Task: estimate the DFT (PBE) result for wurtzite magnesium telluride (started as Cmc21).
Answer: energy difference ΔE with respect to the wurtzite phase 0.00 meV/atom

Q: What does DFT (PBE) give for HfCrAlC in P63mc?
A: The magnetic moment is 0.21 μB per atom.